{"formula": "ZrAl4C4", "sg": "P-3m1", "case": "no spin", "xc": "r²SCAN", "formation energy per atom [eV per atom]": -0.39}
{"formula": "Na4TiS4", "sg": "P-42_1c, #114", "xc": "r2SCAN+rVV10", "formation energy per atom [eV per atom]": -1.44}
{"formula": "Sr2NbN3", "sg": "C2/c, #15", "xc": "HSE", "formation energy per atom [eV per atom]": -1.12}
{"formula": "Zr2FeCo3", "sg": "R-3m, #166", "xc": "r²SCAN", "formation energy per atom [eV per atom]": -0.22}